| crystal | case | functional | remark | core-level As 3d binding-energy shift (relative to the perfect crystal) [eV] |
|---|---|---|---|---|
| zinc-blende GaAs | Cl_{As} center, charge 0, atom: As with 4 Ga at 2.46 to 2.79 Å, 3.8 Å from the defect | PBEsol ΔSCF on r2SCAN geometries | such values missed their lab check; one k-point can split like atoms by about 0.3 eV | -0.13 |
| CuAu-I ordered InGaAs2 | Cu_{Ga} center, In and Ga in alternate (001) planes (the real alloy is mostly random), charge -2, atom: As with 1 Cu at 2.39 Å, 1 Ga at 2.44 Å and 2 In at 2.59 Å, 2.4 Å from the defect | HSE06 ΔSCF on r2SCAN geometries | such values missed their lab check; one k-point can split like atoms by about 0.3 eV | -0.85 |